When La on Hf's site next to Nb on Hf's site in monoclinic HfO2 (P21/c) (in its lowest form at each charge) is calculated with DD-r²SCAN (remark: not checked against measurements), the relaxation volume (charge 0) is 10.1 Å³, the slope of the formation energy with tensile biaxial strain in the (001) plane (charge 0) is -194 meV/% and the slope of the formation energy with tensile strain under uniaxial stress along [100] (charge 0) is -59 meV/%.
We ran r2SCAN on zirconium at the aluminum position paired with a native nitrogen interstitial in wurtzite aluminum nitride (#186) (ground-state configuration in each charge state) (remark: not checked against measurements) and found that its relaxation volume (charge +1, Fermi level at the valence band top) is 18.8 Å³, its relaxation volume (charge +1, Fermi level at the conduction band bottom) is 25.5 Å³, its slope of the formation energy with tensile biaxial strain in the (001) plane (charge +1, Fermi level at the valence band top) is -398 meV/%, its slope of the formation energy with tensile strain under uniaxial stress along [100] (charge +1, Fermi level at the valence band top, minimum over orientations) is -178 meV/% and its slope of the formation energy with tensile strain under uniaxial stress along [100] (charge +1, Fermi level at the valence band top, maximum over orientations) is -70 meV/%.
When gallium at the indium position paired with nitrogen at the oxygen position in c-indium oxide (ground-state configuration in each charge state) is calculated with DD-r²SCAN (remark: not checked against measurements), the relaxation volume (charge +1, Fermi level at the valence band top) is -4.5 Å³, the relaxation volume (charge +1, Fermi level at the conduction band bottom) is 1.2 Å³, the slope of the formation energy with tensile biaxial strain in the (001) plane (charge +1, Fermi level at the valence band top, minimum over orientations) is -22 meV/%, the slope of the formation energy with tensile biaxial strain in the (001) plane (charge +1, Fermi level at the valence band top, maximum over orientations) is 168 meV/%, the slope of the formation energy with tensile strain under uniaxial stress along [110] (charge +1, Fermi level at the valence band top, minimum over orientations) is -69 meV/% and the slope of the formation energy with tensile strain under uniaxial stress along [110] (charge +1, Fermi level at the valence band top, maximum over orientations) is 103 meV/%.
When Zn on Sn's site next to interstitial H in rutile SnO2 (P42/mnm) (in its lowest form at each charge) is calculated with HSE06 (remark: not checked against measurements), the relaxation volume (charge 0) is 4.0 Å³.
We ran HSE06 on magnesium at the indium position paired with tin at the indium position in zinc-blende indium phosphide (ground-state configuration in each charge state) and found that its relaxation volume (charge 0) is -2.6 Å³, its slope of the formation energy with tensile biaxial strain in the (001) plane (charge 0, minimum over orientations) is 8 meV/%, its slope of the formation energy with tensile biaxial strain in the (001) plane (charge 0, maximum over orientations) is 12 meV/%, its slope of the formation energy with tensile strain under uniaxial stress along [110] (charge 0, minimum over orientations) is 3 meV/% and its slope of the formation energy with tensile strain under uniaxial stress along [110] (charge 0, maximum over orientations) is 6 meV/%.
When C on Al's site next to Y on Al's site in α-Al2O3 (R-3c) (in its lowest form at each charge) is calculated with r2SCAN (remark: not checked against measurements), the relaxation volume (charge -1, Fermi level at the valence band top) is 15.4 Å³, the relaxation volume (charge -1, Fermi level at the conduction band bottom) is 7.5 Å³, the slope of the formation energy with tensile biaxial strain in the (001) plane (charge -1, Fermi level at the valence band top) is -389 meV/%, the slope of the formation energy with tensile strain under uniaxial stress along [100] (charge -1, Fermi level at the valence band top, minimum over orientations) is -185 meV/% and the slope of the formation energy with tensile strain under uniaxial stress along [100] (charge -1, Fermi level at the valence band top, maximum over orientations) is -79 meV/%.
We ran r2SCAN on Br trapped at a vacancy of Co in cobalt monosilicide (#198) (Br with 7 Si and 6 Co neighbors) (remark: rough, from a coarse k-mesh) and found that its relaxation volume is 14.8 Å³.
When B on Si's site next to F on O's site in HfSiO4 (I41/amd) (in its lowest form at each charge) is calculated with r2SCAN (remark: the pair may not be bound; not checked against measurements), the relaxation volume (charge -2, Fermi level at the valence band top) is 0.7 Å³, the relaxation volume (charge -2, Fermi level at the conduction band bottom) is -7.3 Å³, the slope of the formation energy with tensile biaxial strain in the (001) plane (charge -2, Fermi level at the valence band top) is 57 meV/%, the slope of the formation energy with tensile strain under uniaxial stress along [100] (charge -2, Fermi level at the valence band top, minimum over orientations) is 8 meV/% and the slope of the formation energy with tensile strain under uniaxial stress along [100] (charge -2, Fermi level at the valence band top, maximum over orientations) is 46 meV/%.
When boron at the magnesium position paired with lithium at the magnesium position in magnesium oxide (#225) (ground-state configuration in each charge state) is calculated with HSE06 (remark: not checked against measurements), the relaxation volume (charge 0) is 0.7 Å³, the slope of the formation energy with tensile biaxial strain in the (001) plane (charge 0, minimum over orientations) is -22 meV/%, the slope of the formation energy with tensile biaxial strain in the (001) plane (charge 0, maximum over orientations) is 15 meV/%, the slope of the formation energy with tensile strain under uniaxial stress along [110] (charge 0, minimum over orientations) is -34 meV/% and the slope of the formation energy with tensile strain under uniaxial stress along [110] (charge 0, maximum over orientations) is 37 meV/%.
When magnesium at the boron position paired with oxygen at the nitrogen position in boron nitride (#216) (ground-state configuration in each charge state) is calculated with DD-r²SCAN (remark: not checked against measurements), the relaxation volume (charge 0) is 9.3 Å³, the slope of the formation energy with tensile biaxial strain in the (001) plane (charge 0) is -375 meV/%, the slope of the formation energy with tensile strain under uniaxial stress along [110] (charge 0, minimum over orientations) is -193 meV/% and the slope of the formation energy with tensile strain under uniaxial stress along [110] (charge 0, maximum over orientations) is -185 meV/%.
We ran RPBE on cobalt at the zirconium position in rock-salt zirconium nitride (#225) (remark: not checked against measurements) and found that its relaxation volume is -3.3 Å³, its local moment on the solute is 2.0 μB, its change in the total moment from the defect is 2.3 μB, its slope of the formation energy with tensile biaxial strain in the (001) plane is 76 meV/% and its slope of the formation energy with tensile strain under uniaxial stress along [100] is 31 meV/%.
We ran r2SCAN on fluorine at the oxygen position paired with yttrium at the lanthanum position in A-type lanthanum oxide (ground-state configuration in each charge state) (remark: not checked against measurements) and found that its relaxation volume (charge -1, Fermi level at the valence band top) is 5.0 Å³, its relaxation volume (charge -1, Fermi level at the conduction band bottom) is 4.7 Å³, its slope of the formation energy with tensile biaxial strain in the (001) plane (charge -1, Fermi level at the valence band top) is -115 meV/%, its slope of the formation energy with tensile strain under uniaxial stress along [100] (charge -1, Fermi level at the valence band top, minimum over orientations) is -38 meV/% and its slope of the formation energy with tensile strain under uniaxial stress along [100] (charge -1, Fermi level at the valence band top, maximum over orientations) is -6 meV/%.
When a tantalum interstitial in zinc-blende gallium arsenide (#216) (ground-state configuration in each charge state) is calculated with r2SCAN, the relaxation volume (charge +2, Fermi level at the valence band top) is 17.7 Å³, the relaxation volume (charge +2, Fermi level at the conduction band bottom) is 53.1 Å³, the slope of the formation energy with tensile biaxial strain in the (001) plane (charge +2, Fermi level at the valence band top) is -92 meV/% and the slope of the formation energy with tensile strain under uniaxial stress along [110] (charge +2, Fermi level at the valence band top) is -45 meV/%.
We ran HSE06 on substitutional nitrogen paired with substitutional sulfur in diamond cubic silicon (#227) (ground-state configuration in each charge state) and found that its relaxation volume (charge 0) is -22.6 Å³, its slope of the formation energy with tensile biaxial strain in the (001) plane (charge 0) is 174 meV/%, its slope of the formation energy with tensile strain under uniaxial stress along [110] (charge 0, minimum over orientations) is 9 meV/% and its slope of the formation energy with tensile strain under uniaxial stress along [110] (charge 0, maximum over orientations) is 154 meV/%.
We ran HSE06 on O on C's site next to a vacancy of Si in 3C-SiC (F-43m) (in its lowest form at each charge) (remark: not checked against measurements) and found that its relaxation volume (charge -1, Fermi level at the valence band top) is -0.5 Å³, its relaxation volume (charge -1, Fermi level at the conduction band bottom) is -0.1 Å³, its slope of the formation energy with tensile biaxial strain in the (001) plane (charge -1, Fermi level at the valence band top, minimum over orientations) is -24 meV/%, its slope of the formation energy with tensile biaxial strain in the (001) plane (charge -1, Fermi level at the valence band top, maximum over orientations) is 27 meV/%, its slope of the formation energy with tensile strain under uniaxial stress along [110] (charge -1, Fermi level at the valence band top, minimum over orientations) is -16 meV/% and its slope of the formation energy with tensile strain under uniaxial stress along [110] (charge -1, Fermi level at the valence band top, maximum over orientations) is 44 meV/%.
We ran r2SCAN on a tin interstitial in quartz-type germanium dioxide (lowest-energy structure on the migration pathway) (remark: not checked against measurements) and found that its relaxation volume (charge +2, Fermi level at the valence band top) is 28.1 Å³ and its relaxation volume (charge +2, Fermi level at the conduction band bottom) is 41.5 Å³.
When indium at the gallium position paired with a native gallium interstitial in wurtzite gallium nitride (#186) (ground-state configuration in each charge state) is calculated with DD-r²SCAN (remark: not checked against measurements), the relaxation volume (charge +3, Fermi level at the valence band top) is 21.5 Å³, the relaxation volume (charge +3, Fermi level at the conduction band bottom) is 39.6 Å³, the slope of the formation energy with tensile biaxial strain in the (001) plane (charge +3, Fermi level at the valence band top) is -533 meV/%, the slope of the formation energy with tensile strain under uniaxial stress along [100] (charge +3, Fermi level at the valence band top, minimum over orientations) is -194 meV/% and the slope of the formation energy with tensile strain under uniaxial stress along [100] (charge +3, Fermi level at the valence band top, maximum over orientations) is -172 meV/%.
We ran PBEsol on a gold interstitial in anatase titanium dioxide (lowest-energy structure on the migration pathway) (remark: not checked against measurements) and found that its relaxation volume (charge +3, Fermi level at the valence band top) is 14.9 Å³ and its relaxation volume (charge +3, Fermi level at the conduction band bottom) is 11.3 Å³.
We ran HSE06 on N on Ge's site next to a vacancy of Ge in diamond-cubic Ge (Fd-3m) (in its lowest form at each charge) and found that its relaxation volume (charge 0) is -34.2 Å³, its slope of the formation energy with tensile biaxial strain in the (001) plane (charge 0, minimum over orientations) is 169 meV/%, its slope of the formation energy with tensile biaxial strain in the (001) plane (charge 0, maximum over orientations) is 264 meV/%, its slope of the formation energy with tensile strain under uniaxial stress along [110] (charge 0, minimum over orientations) is 7 meV/% and its slope of the formation energy with tensile strain under uniaxial stress along [110] (charge 0, maximum over orientations) is 251 meV/%.
When magnesium at the gallium position paired with a gallium vacancy in 3C-gallium phosphide (ground-state configuration in each charge state) is calculated with DD-r²SCAN (remark: the pair may not be bound; not checked against measurements), the relaxation volume (charge -4, Fermi level at the valence band top) is -2.5 Å³, the relaxation volume (charge -4, Fermi level at the conduction band bottom) is 8.9 Å³, the slope of the formation energy with tensile biaxial strain in the (001) plane (charge -4, Fermi level at the valence band top, minimum over orientations) is 9 meV/%, the slope of the formation energy with tensile biaxial strain in the (001) plane (charge -4, Fermi level at the valence band top, maximum over orientations) is 31 meV/%, the slope of the formation energy with tensile strain under uniaxial stress along [110] (charge -4, Fermi level at the valence band top, minimum over orientations) is 3 meV/% and the slope of the formation energy with tensile strain under uniaxial stress along [110] (charge -4, Fermi level at the valence band top, maximum over orientations) is 20 meV/%.
When Ga on Zn's site next to a vacancy of Zn in wurtzite ZnO (P63mc) (in its lowest form at each charge) is calculated with HSE06 (remark: not checked against measurements), the relaxation volume (charge 0) is 1.7 Å³, the slope of the formation energy with tensile biaxial strain in the (001) plane (charge 0) is -7 meV/%, the slope of the formation energy with tensile strain under uniaxial stress along [100] (charge 0, minimum over orientations) is -6 meV/% and the slope of the formation energy with tensile strain under uniaxial stress along [100] (charge 0, maximum over orientations) is 1 meV/%.
We ran HSE06 on aluminum at the scandium position paired with fluorine at the oxygen position in cubic scandium oxide (ground-state configuration in each charge state) (remark: not checked against measurements) and found that its relaxation volume (charge -1, Fermi level at the valence band top) is -2.5 Å³, its relaxation volume (charge -1, Fermi level at the conduction band bottom) is -3.8 Å³, its slope of the formation energy with tensile biaxial strain in the (001) plane (charge -1, Fermi level at the valence band top, minimum over orientations) is 12 meV/%, its slope of the formation energy with tensile biaxial strain in the (001) plane (charge -1, Fermi level at the valence band top, maximum over orientations) is 46 meV/%, its slope of the formation energy with tensile strain under uniaxial stress along [110] (charge -1, Fermi level at the valence band top, minimum over orientations) is -14 meV/% and its slope of the formation energy with tensile strain under uniaxial stress along [110] (charge -1, Fermi level at the valence band top, maximum over orientations) is 46 meV/%.
We ran DD-r²SCAN on nitrogen at the oxygen position paired with tungsten at the hafnium position in HZO (#7) (atomically ordered alloy, global-minimum geometry for each charge state q) (remark: not checked against measurements) and found that its relaxation volume (charge -1, Fermi level at the valence band top) is 0.5 Å³ and its relaxation volume (charge -1, Fermi level at the conduction band bottom) is -1.7 Å³.
We ran DD-r²SCAN on Ca on Zr's site next to a vacancy of O in monoclinic ZrO2 (P21/c) (in its lowest form at each charge) (remark: not checked against measurements) and found that its relaxation volume (charge -2, Fermi level at the valence band top) is 8.4 Å³, its relaxation volume (charge -2, Fermi level at the conduction band bottom) is 7.7 Å³, its slope of the formation energy with tensile biaxial strain in the (001) plane (charge -2, Fermi level at the valence band top) is -145 meV/% and its slope of the formation energy with tensile strain under uniaxial stress along [100] (charge -2, Fermi level at the valence band top) is -115 meV/%.
We ran DD-r²SCAN on Pd on Ga's site in CuAu-I ordered InGaAs2 (P-4m2) (an ordered alloy, in its lowest form at each charge) (remark: the spin is unsure; not checked against measurements) and found that its relaxation volume (charge -1, Fermi level at the valence band top) is -2.4 Å³, its relaxation volume (charge -1, Fermi level at the conduction band bottom) is -18.4 Å³, its slope of the formation energy with tensile biaxial strain in the (001) plane (charge -1, Fermi level at the valence band top) is -84 meV/% and its slope of the formation energy with tensile strain under uniaxial stress along [100] of the tetragonal cell (charge -1, Fermi level at the valence band top) is -41 meV/%.
We ran r2SCAN on the rearranged defect that began as N on Al's site in ruthenium aluminide (#221) (remark: a host atom left its site as it relaxed) and found that its relaxation volume (216-site supercell) is 7.0 Å³, its distance from the defect atom to the nearest Al atom is 1.87 Å, its distance from the N defect atom to the center of the site where it began is 1.52 Å and its Bader charge of the N defect atom is -1.37 e.
When titanium at the aluminum position in cubic aluminum arsenide (ground-state configuration in each charge state) is calculated with r2SCAN (remark: not checked against measurements), the relaxation volume (charge +1, Fermi level at the valence band top) is 3.7 Å³, the relaxation volume (charge +1, Fermi level at the conduction band bottom) is 0.5 Å³, the slope of the formation energy with tensile biaxial strain in the (001) plane (charge +1, Fermi level at the valence band top) is -18 meV/% and the slope of the formation energy with tensile strain under uniaxial stress along [110] (charge +1, Fermi level at the valence band top) is -9 meV/%.
When B trapped at a vacancy of C in vanadium aluminum carbide (#194) (boron with 6 V in its first coordination shell) is calculated with r2SCAN (remark: rough, from a coarse k-mesh), the relaxation volume is 1.5 Å³.
When germanium at the silicon position paired with magnesium at the silicon position in low quartz (silica) (ground-state configuration in each charge state) is calculated with HSE06 (remark: not checked against measurements), the relaxation volume (charge -2, Fermi level at the valence band top) is 17.3 Å³, the relaxation volume (charge -2, Fermi level at the conduction band bottom) is -16.4 Å³, the slope of the formation energy with tensile biaxial strain in the (001) plane (charge -2, Fermi level at the valence band top) is -82 meV/%, the slope of the formation energy with tensile strain under uniaxial stress along [100] (charge -2, Fermi level at the valence band top, minimum over orientations) is -57 meV/% and the slope of the formation energy with tensile strain under uniaxial stress along [100] (charge -2, Fermi level at the valence band top, maximum over orientations) is -8 meV/%.
We ran r2SCAN on P trapped at a vacancy of Si in Ni2Si (Pnma) (P next to 9 Ni) (remark: rough, from a coarse k-mesh) and found that its relaxation volume is 0.2 Å³.
When an iron interstitial in cubic yttrium oxide (lowest-energy structure on the migration pathway) is calculated with HSE06 (remark: not checked against measurements), the relaxation volume (charge +3, Fermi level at the valence band top) is 16.5 Å³ and the relaxation volume (charge +3, Fermi level at the conduction band bottom) is 30.4 Å³.
We ran r2SCAN on substitutional chromium paired with a monovacancy in silver (#225) (lowest-energy structure on the migration pathway) (remark: a rival form or path lies close; the same calculation in PBEsol missed its lab check) and found that its relaxation volume is -6.3 Å³.